DFT results

* w-boron nitride, Fe_B, substitution level 1/36: r²SCAN total magnetic moment per cell 5 Bohr magnetons, highest spin moment of any atom 3.483 Bohr magnetons